At the PET-MAD-S 1.6 (machine-learned potential) level, BiNa2S2ScSe2 [P2/m] shows a formation energy of -1.4 eV/atom. At the HSE06 level, HfS8SnTi2 [P3m1] (remark: doubtful: it includes the strain energy of another functional's geometry) shows a formation energy of -1.2 eV/atom. According to PBEsol, SeSn [P-6m2] has a formation energy of -0.3 eV/atom. When SeSn (Pnma) is measured, the formation enthalpy is -88.7 kJ/mol (298.15 K). At the r2SCAN level, ZrRuOsAl [F-43m] shows a formation energy of -0.6 eV/atom. At the SevenNet-l3i5 (machine-learned potential) level, Al5NiRhRu3 [P4mm] shows a formation energy of -0.8 eV/atom. At the r2SCAN+D3(BJ) level, SSe6TeV4 [Cm] shows a formation energy of -0.8 eV/atom. According to rVV10, beta-F2Kr has a formation energy of -0.2 eV/atom. In experiments on F2Kr (solid), the formation enthalpy is 20 kJ/mol (298 K). At the PBEsol level, ordered Si0.5Sn0.5 [P3m1] shows a formation energy of 0.1 eV/atom. According to MACE-MPA-0 (machine-learned potential), Al2Se6Zn3 [R3] has a formation energy of -0.8 eV/atom. At the rev-vdW-DF2 level, ordered Hg0.6Cd0.4S [R3m] shows a formation energy of -0.3 eV/atom. According to MACE-MPA-0 (machine-learned potential), AgO2TeTl5 [P4/mmm] has a formation energy of -0.4 eV/atom. At the PBEsol+D3(BJ) level, K2CaSnO4 [P2/m] (remark: doubtful: it includes the strain energy of another functional's geometry) shows a formation energy of -2.1 eV/atom. According to r2SCAN, Mg2Se4SnZn [C2/m] has a formation energy of -0.9 eV/atom. According to r2SCAN+D3(BJ), Hf2S5SeTi [Cm] has a formation energy of -1.7 eV/atom. According to PBEsol, Se2Ta [P4_2/mnm] has a formation energy of -0.6 eV/atom. At the r2SCAN level, Na2ZnSiTe4 [I-4] shows a formation energy of -0.6 eV/atom.